First-principles data

BaSiTeO₆(21̄1̄2) slab [P312, No. 149]; DFT (r2SCAN); surface energy per unit area 0.85 J/m^2
GaInO₂(101̄7) slab [R32, No. 155]; r2SCAN+rVV10; surface energy per unit area 0.81 J/m^2
ZrSbH(101̄1) slab [P6̄m2, No. 187]; DFT (r2SCAN); surface energy per unit area 1.12 J/m^2
Cu2CdSiS4 [I-42m], (001) surface; DFT (r2SCAN) (remark: may be polar); surface energy per unit area 1.31 J/m^2
Cu₂SiTe₃(001) slab [Cc, No. 9]; DFT (r2SCAN) (remark: may be polar); surface energy per unit area 0.39 J/m^2
Sc2Mn3Ir [C2/m], (001) surface; DFT (r2SCAN); surface energy per unit area 1.95 J/m^2
La₅Si₃(101̄0) slab [P6₃/mcm, No. 193]; r2SCAN+rVV10; surface energy per unit area 1.04 J/m^2
In₁₆CdGe₇Te₃₂(101) slab [I4̄, No. 82]; DFT (r2SCAN); surface energy per unit area 0.18 J/m^2
Bi₄Ga₄CdS(101̄1) slab [R3m, No. 160]; DFT (r2SCAN); surface energy per unit area 0.45 J/m^2
AlNaTe₂(102) slab [I4̄2d, No. 122]; DFT (r2SCAN) (remark: perhaps lowered by a distortion); surface energy per unit area 0.35 J/m^2
SnAuZnCuSe₄(213) slab [I4̄, No. 82]; r2SCAN+rVV10; surface energy per unit area 0.48 J/m^2
Ir₇Co₂₄Sc₁₆Li(101̄) slab [C2/m, No. 12]; DFT (r2SCAN); surface energy per unit area 2.02 J/m^2